{"compound": "SrPb2SnTe3S", "space_group": "Pm", "system": "uniaxial [100] strain of -2%", "method": "HSE06 hybrid DFT", "volume [Å³/atom]": 33}
{"compound": "Ba3NbFe2S9", "space_group": "P-3m1", "method": "DFT (PBEsol)", "calculated band gap [eV]": 0.0}
{"compound": "BaIrPtO6", "space_group": "P312", "method": "M06-SX", "largest spin moment on one atom [μB]": 1.608}
{"compound": "AgH4WNS4", "space_group": "I-4", "method": "HSE06+D3", "onset of strong absorption (10 per μm) [eV]": 2.876, "reflectance at 589 nm [%]": 18.78, "refractive index at 589 nm": 2.529, "extinction coefficient at 589 nm": 0.000, "refractive index at 193 nm": 2.159, "extinction coefficient at 193 nm": 1.270}
{"compound": "Mg3Cu2In2", "space_group": "R-3m", "method": "r2SCAN meta-GGA", "bulk modulus [GPa]": 61}
{"compound": "GeIF3", "space_group": "Cmc21", "system": "at 3 GPa", "method": "HSE06+D3", "mean electron mass [m_e]": 0.52}
{"compound": "BaCaMnO4", "space_group": "I4mm", "system": "uniaxial [001] strain of +1%", "method": "DFT (PBEsol)", "volume [Å³/atom]": 13}
{"compound": "Pd4Ag3Sn2", "space_group": "C2/m", "method": "HISS", "calculated band gap [eV]": 0.0}
{"compound": "Nb2SiC", "space_group": "P63/mmc", "method": "SevenNet-l3i5 (machine-learned potential)", "volume [Å³/atom]": 14}
{"compound": "Mg2ScHg", "space_group": "I4/mmm", "method": "DFT-LDA", "remark": "doubtful: it includes the strain energy of another functional's geometry", "energy of formation [eV/atom]": -0.3}
{"compound": "Ni3HgAlGa", "space_group": "Pmmm", "system": "+1% biaxial strain in the (001) plane, other dimensions held", "method": "r2SCAN meta-GGA", "density of states within about 0.4 eV of the Fermi level [states/eV per atom]": 0.469, "energy relative to the unstrained cell [meV/atom]": 2.564, "mean in-plane stress, positive in tension [GPa]": 3.325}
{"compound": "MgAgAlSe3", "space_group": "Cm", "method": "r²SCAN0", "calculated band gap [eV]": 2.8}
{"compound": "VFeCoPt", "space_group": "Pmmm", "method": "PET-OMat-S (machine-learned potential)", "remark": "without LO-TO splitting", "top optical phonon [cm-1]": 238}
{"compound": "C6N4", "space_group": "Pm-3m", "method": "OFR2", "calculated smallest direct gap [eV]": 3.174}
{"compound": "CaVCrB6", "space_group": "Imm2", "system": "(001) in-plane biaxial strain of +1.6%", "method": "HSE12s", "volume [Å³/atom]": 9}
{"compound": "TaRh3B", "space_group": "Pm-3m", "system": "at the lattice parameters of HfRh3B", "method": "MVS", "density of states within about 0.2 eV of the Fermi level [states/eV per atom]": 1.335}